At the DFT-r2SCAN level, Br3ClF2Rb2 (P4mm, #99) shows a volume of 29.3 Å3/atom.